Q: What does RPBE ΔSCF on r2SCAN+rVV10 geometries give for a C atom (in C8H10O2Ru; bonded to O and Ru, and to 3 Mo of the surface) of reacted tricarbonyl(2,3-dimethylbutadiene)ruthenium (split into C8H10O2Ru (on Mo and O) and CO (on Mo)) on Mo(110)-(2×1) with 0.5 ML of O in threefold hollow sites (areal coverage of 0.89 per square nanometer) (remark: its lab check passed, but had no case like this; other products may be lower)?
A: The C 1s binding energy (referenced to the Fermi level, calibrated to one measured line) is 284.98 eV.

Q: What does r2SCAN+rVV10//rev-vdW-DF2 give for CHCHCHCC adsorbed on NiSi(111) exposing both Ni and Si atoms (remark: the same calculation in rev-vdW-DF2 missed its lab check)?
A: The reaction energy of formation from gaseous CH4 and gaseous H2 is 6.62 eV.

Task: estimate the a collision-limit estimate on ωB97M-V//PBE0-D3(BJ) result for the gas-phase reaction InBr3(OH2) → InBr3 + H2O (remark: not checked against measurements).
Answer: log10 of an upper bound on the high-pressure rate constant in s⁻¹ at 200 °C 8.4, log10 of an upper bound on the high-pressure rate constant in s⁻¹ at 300 °C 9.8 and log10 of an upper bound on the high-pressure rate constant in s⁻¹ at 400 °C 10.7

Q: What does DFT (PBEsol) give for the band of the symmetric Si-H stretch of SiH3 bonded to Ge (2 modes per cell) at the reacting site after the step Si2H6(g) → SiH3* + SiH3* (at the two atoms of one dimer (bare Ge and bare Ge)) on otherwise H-passivated Ge(001)-(2×1) surface (simulation cell of 2.6 nm²) (remark: not checked against measurements; the product may have lower forms)?
A: The IR intensity per cell from the dynamic dipole normal to the surface is 33 km/mol.

Q: What does r2SCAN meta-GGA give for an In atom (neighbours O at 2.09, 2.12, 2.12, 2.15 and 2.24 Å; nearest metal Zn at 2.95 Å; 2.34 Å from the defect) at an O vacancy (charge +2; the missing O was bonded to 2 In and 2 Zn; nearest metals Zn at 1.9 Å, In at 2.2 Å, In at 2.3 Å, Zn at 2.6 Å and Ga at 3.2 Å) in amorphous In-Ga-Zn oxide (In:Ga:Zn = 5:1:6) (remark: not checked against measurements; a learned potential made the glass; without the cell's charged background, about 0.2 eV higher per unit of positive charge; with the core hole its sign may differ)?
A: The In 1s binding energy shift in the initial-state approximation, relative to the In mean in the pristine film is 0.13 eV and the In 1s binding energy shift without final-state effects, relative to the same atom in the absence of the defect is 0.38 eV.

Task: estimate the r2SCAN meta-GGA result for O interstitial defect in amorphous InGaZnO4, cooling rate = 3 K/ps (at a site where it rests at charge 0 as a peroxide ion, with O bonded to Ga at 1.89 Å, In at 2.19 Å, and O bonded to Zn at 1.96 Å, In at 2.25 Å, Ga at 2.33 Å) (remark: a learned potential made the glass; not checked against measurements, and a related check on crystals missed; the RPA puts such levels lower in energy; one site in one model).
Answer: transition level ε(0/2-) measured down from the CBM 1.00 eV

Task: estimate the optB88-vdW//rev-vdW-DF2 result for loss of a C atom from CCHCCHC* to the Ru(10-11) surface, leaving CHCCHC* + C* (remark: the same calculation in rev-vdW-DF2 missed its lab check).
Answer: transition-state energy relative to the adsorbed reactant 0.55 eV

Task: estimate the PBE0-D3(BJ) on r2SCAN+rVV10 geometries result for the reaction Si-H + HBr → Si-Br + H2 of one molecule with one Si-H bond in hydrogenated amorphous silicon carbon nitride (SiCN:H) with 39 at.% H (model composition Si36N22C28H54) (at a 1.5 Å scissile bond chosen as representative, where the attacked silicon has 1 H, 1 N and 2 C ligands and the leaving hydrogen binds 1 Si) (remark: the glass is a bond-switching model).
Answer: calculated Γ-point band gap of the cell before the molecule is introduced 5.49 eV, calculated E_g(Γ) of the cell in the reactant complex 5.53 eV, calculated transition-state band gap at Γ 3.69 eV and calculated Γ-point band gap of the product supercell 5.52 eV

Q: What does ωB97X-D3(BJ) give for the transition state of the gas-phase reaction MoO2Br2 + Si(NH2)4 → MoO2(NHSi(NH2)3)Br + HBr (singlet path; second reactant: a molecular model of an amino group; surface modeled: silicon nitride) (remark: another of the model's groups binds in the highest saddle, which may lie too low)?
A: The r(H–Br) for the bond being formed is 1.55 Å and the Mayer bond order (MBO) of the H–Br bond being formed is 0.74.

Task: estimate the DFT (PBEsol) result for Zr-substituted perovskite SrTiO3 (1 Zr on Ti sites per 4 formula units) (coherent (111) film in the P1 phase at +2% in-plane strain, pseudocubic frame with a ≤ b ≤ c) (remark: not checked against measurements; for one orientation of the dopants; the cell is polar, so this may be a frozen ferroelectric's response; omits the quantum motion that keeps real SrTiO3 non-polar; includes local shifts around the defects).
Answer: ionic polarisation (point-charge model, formal valences) 17.7 μC/cm2

Task: estimate the r2SCAN-D4//ωB97X-D3(BJ) result for the dissociation of SiH3(NiPr2) into SiH2(NiPr2) and H in the gas phase (remark: not checked against measurements).
Answer: bond dissociation energy (BDE) at 0 K 3.56 eV

Task: estimate the HSE06 hybrid DFT result for V_O near the Al2O3/GaN(0001) interface (depth 0.8 Å in a-Al2O3 from interface 1 with the Ga face (0001) of GaN) (remark: one site in one model; a metastable level; a lower structure may be missing; this method missed its lab check).
Answer: defect transition level (+2/+1) above E_V of GaN 2.27 eV

Task: estimate the HSE06 on r2SCAN geometries result for a Zn atom (bonded to 4 O at 1.93 to 2.04 Å) (the lower in coupling of 2 such) in amorphous gallium-zinc oxide (1:5 Ga:Zn) (non-defective cell, melt-quench realization 2) (remark: such values missed their lab check; a learned potential made the glass).
Answer: ⁶⁷Zn C_Q 9.8 MHz

Task: estimate the r2SCAN meta-GGA result for Ni at the Σ5 symmetric tilt grain boundary on the (210) plane with [001] tilt axis in fcc Rh (substitutional at the most open Rh site, one solute per 0.81 nm²) (remark: this method missed its lab check).
Answer: energy change on moving the solute from a substitutional site in bulk Rh to the segregation site 0.21 eV

Task: estimate the r2SCAN+rVV10 result for polar o-Hf0.5Zr0.5O2 with 6.25% of the cations replaced by Ge ((001)-oriented film at -1% epitaxial strain, biaxial, one Hf15Zr15Ge2O64 special quasirandom structure, uniform switching through the Pbcm phase, oxygen ions passing through the cation planes) (remark: this method missed its lab check; real films switch at far lower fields).
Answer: theoretical intrinsic coercivity from the steepest slope of the polarization-reversal path, forward 16.8 MV/cm and intrinsic coercive field from the maximum slope of the switching path, backward 17.2 MV/cm

Q: What does optB88-vdW//rev-vdW-DF2 give for SiN adsorbed on Si-terminated MnP-type RhSi(011) (axes b < a < c) (remark: the same calculation in rev-vdW-DF2 missed its lab check)?
A: The energy of formation from NH3(g), SiH4(g) and H2(g) is 0.18 eV.

Task: estimate the harmonic transition-state theory on rev-vdW-DF2 result for CH3CH2CHC* dissociation to CH3CHCHC* + H* at the (0001) surface of cobalt (remark: this method missed its lab check on barriers).
Answer: decadic logarithm of the forward rate coefficient in s⁻¹ at 200 °C 5.5, decadic logarithm of the forward rate coefficient in s⁻¹ at 300 °C 6.8, decadic logarithm of the forward rate coefficient in s⁻¹ at 400 °C 7.7 and log10 of the reverse rate coefficient in s⁻¹ per surface site at 300 °C, for unit coverages of the reacting species 6.1

Q: What does RPBE//rev-vdW-DF2 give for the reaction Ir(EtCp)(chd)(g) + 13 (CH3)2NNH2(g) → Ir(s) + 13 CH3NCH2(g) + 13 HCN(g) + 43/2 H2(g) (chd: 1,3-cyclohexadiene) (remark: this method missed its lab check, putting depositions too far uphill)?
A: The reaction energy without zero-point or thermal corrections is 18.02 eV, the free energy of reaction, ΔG_r, at 200 °C and a partial pressure of 1 bar for each gas is -11.71 eV, the free energy of reaction, ΔG_r, at 300 °C and a partial pressure of 1 bar for each gas is -16.59 eV and the free energy of reaction, ΔG_r, at 400 °C and a partial pressure of 1 bar for each gas is -21.54 eV.

Task: estimate the r2SCAN meta-GGA result for Ca-doped wurtzite ZnO with Ca on 8.33% of cation sites ((0001) film, -3% biaxial strain, one Zn44Ca4O48 SQS) (remark: not checked against measurements).
Answer: a-axis lattice constant 3.183 Å and c-axis lattice constant 5.398 Å

Task: estimate the r2SCAN meta-GGA result for Ba-substituted m-phase Hf0.5Zr0.5O2 (P21/c) with a Ba cation fraction of 6.25% and a compensating O-vacancy fraction of 3.12% (zero stress, one Hf15Zr15Ba2O62 special quasirandom structure (SQS)) (remark: not checked against measurements).
Answer: ΔE vs. Pca2_1 -26.0 meV per formula unit

Q: What does RPBE//rev-vdW-DF2 give for C2H5(ads) → CH3CH(ads) + H(ads) on Si-terminated CoSi2(111)?
A: The transition-state energy relative to the adsorbed reactant is 0.79 eV.

Q: What does LAK on r2SCAN geometries give for a Zn atom (neighbours O at 1.95, 1.97, 2.10, 2.11 and 2.48 Å; nearest metal Zn at 2.85 Å; 4.31 Å from the defect) at interstitial H (charge 0; as H on metal; nearest metals Zn at 1.7 Å, In at 2.0 Å, Zn at 2.7 Å, In at 2.8 Å and Zn at 3.2 Å) in amorphous phase of In-Ga-Zn-O with 1:1:4 cation stoichiometry (remark: a learned potential made the glass; the structure isn't a minimum in HSE06; the isotropic part lacks core polarization; this form is never the stable one in HSE06)?
A: The isotropic ⁶⁷Zn hyperfine coupling constant is -14.6 MHz, the principal value of A(⁶⁷Zn) with the smallest magnitude is -11.4 MHz, the ⁶⁷Zn hyperfine coupling A_yy (intermediate-magnitude principal value) is -13.2 MHz and the largest-magnitude principal value of the ⁶⁷Zn hyperfine tensor is -19.1 MHz.

Q: What does RPA+rSE@PBEsol//r2SCAN+rVV10 give for atomic O adsorbed on α-cristobalite SiO2(101) with 4.9 single silanols per nm² (surface concentration 0.61E14 cm-2) (remark: not checked against measurements; at best metastable, as a reacted form is lower in r2SCAN+rVV10; a bond of the surface opens)?
A: The electronic adsorption energy ΔE_ads, exothermic negative is -1.10 eV.

Q: What does HISS give for a Ge vacancy (V_Ge) near the interface of a coherent Si0.5Ge0.5 film on Si(001) (3.5 Å into the Si0.5Ge0.5 from interface 1, at a site bonded to 2 Ge + 2 Si, Fermi level at the VBM of Si0.5Ge0.5, against Ge) (remark: one site in one model; not checked against measurements)?
A: The defect formation energy E_f for q = -1 is 4.40 eV and the defect formation energy E_f for q = -2 is 5.07 eV.

Q: What does PBEsol on rescaled r2SCAN geometries give for a free-standing 0.61 nm thick (110) film of NiAl in Pm-3m (3 atomic layers, 300 K, current along [1-10]) (remark: not checked against measurements)?
A: The conductance per unit width in the ballistic limit (Fermi energy shifted by -0.2 eV) is 7.07 G₀/nm, the conductance per unit width in the ballistic limit (Fermi energy shifted by -0.1 eV) is 6.95 G₀/nm, the conductance per unit width in the ballistic limit (Fermi energy shifted by +0.1 eV) is 7.63 G₀/nm and the conductance per unit width in the ballistic limit (Fermi energy shifted by +0.2 eV) is 8.11 G₀/nm.

Task: estimate the harmonic transition-state theory on rev-vdW-DF2 result for the reaction MoO(OH)Br2* + H* → MoOBr2* + H2O* on Si-terminated hexagonal MoSi2(10-11) (remark: this method missed its lab check on barriers; only an estimate, as no saddle converged).
Answer: log10 k_fwd (s⁻¹ per site, unit coverages) at 200 °C 0.6, log10 k_fwd (s⁻¹ per site, unit coverages) at 300 °C 2.8, log10 k_fwd (s⁻¹ per site, unit coverages) at 400 °C 4.3 and log10 of the reverse rate coefficient in s⁻¹ per surface site at 300 °C, for unit coverages of the reacting species 5.4

Q: What does transition-state theory on r2SCAN+rVV10 give for a single Cu adatom on the Al(100) surface (remark: this method missed its lab check on barriers)?
A: The adatom hop rate per path along the easy diffusion direction at 25 °C is 4.9e-07 s⁻¹, the adatom hop rate per path along the easy diffusion direction at 100 °C is 0.0032 s⁻¹, the adatom hop rate per path along the easy diffusion direction at 250 °C is 72 s⁻¹ and the adatom hop rate per path along the easy diffusion direction at 400 °C is 19000 s⁻¹.

Q: What does ωB97M-V//ωB97X-D3(BJ) give for the gas-phase dissociation Zr(OH)⁻ → Zr⁻ + OH (remark: not checked against measurements; an atom's spin-orbit lowering may be too small)?
A: The dissociation energy at 0 K is 5.33 eV.

Task: estimate the DD-r2SCAN result for a Re-for-Zr substitution (Re_{Zr}) in monoclinic ZrO2 (μ_tot(q = -1) = 2 μB, μ_tot(q = -2) = 1 μB, q = -1 in a metastable atomic configuration) (remark: one charge is never the lowest (negative U); the spin is unsure; the host also self-traps holes; such values missed their lab check).
Answer: classical (Franck-Condon) emission energy for radiative hole capture at charge -2 4.24 eV

Q: What does harmonic transition-state theory on optB88-vdW//rev-vdW-DF2 give for the reaction Ni(tmeda)Cl2* → Ni(CH3N(CH3)CH2CHN(CH3)CH3)Cl2* + H* on Si-terminated NiSi2(111) (tmeda: tetramethylethylenediamine) (remark: the same calculation in rev-vdW-DF2 missed its lab check on barriers; a much lower path may exist; it probably has a faster way to split)?
A: The decadic logarithm of the forward rate coefficient in s⁻¹ at 200 °C is -13.8, the decadic logarithm of the forward rate coefficient in s⁻¹ at 300 °C is -9.0, the decadic logarithm of the forward rate coefficient in s⁻¹ at 400 °C is -5.6, the log10 of the reverse rate coefficient in s⁻¹ per surface site at 300 °C, for unit coverages of the reacting species is -3.0 and the reactive sticking coefficient at 300 °C (log10) is -10.9.

Q: What does r2SCAN+rVV10 give for Ni substituting for Al at the coincidence interface of NiAl(110) with two sheets of graphene (Γ_antisite = 1/(1.04 nm²), surface cells 9:20, twist θ = 30°, graphene strain ε = 0.8% and -1.2%) (remark: not checked against measurements; an idealized interface, with no sites tried inside the graphene)?
A: The segregation energy at the most stable site, relative to a substitutional site in bulk NiAl (negative = favorable segregation) is 0.06 eV.

Q: What does rev-vdW-DF2 give for the surface reaction SiI3N(C(CH3)(NCH(CH3)2))(CH(CH3)2)(ads) → SiI2N(C(CH3)(NCH(CH3)2))(CH(CH3)2)(ads) + I(ads) on δ-Ni2Si(100) with Ni termination (lattice parameters b < a < c) (remark: this method missed its lab check; a lower, chelated state may have been missed; further bonds break past the saddle)?
A: The transition-state energy relative to the adsorbed reactant is 0.08 eV.